We ran DFT (PBE) on Ta2Se (P4/nmm) and found that its mean density of states in a window of roughly ±0.2 eV centred on E_F is 0.641 states/eV per atom.
We ran PBE+D3 on Cl_Se in ZnGeCSe (R3m, rhombohedral) (substituted fraction x = 1/7) (remark: doubtful: it includes the strain energy of another functional's geometry) and found that its substitution energy E_sub is -0.36 eV.
When Bi5Sb3Te3Se3 (Cm, monoclinic) is calculated with DFT (PBE), the mass density is 7.284 g cm⁻³, the mean NN distance is 2.977 Å, the unit-cell parameter a is 28.27 Å, the unit cell dimension b is 4.358 Å, the c-axis lattice parameter is 7.546 Å and the cell angle beta (conventional cell) is 95.49 deg.
When Cu2BrCl (P-4m2, tetragonal) is calculated with DFT (PBEsol), the mass density is 4.998 g cm⁻³, the mean NN distance is 2.325 Å, the average distance from Cl to its 4 nearest neighbors is 2.293 Å and the average distance from Br to its 4 nearest neighbors is 2.423 Å.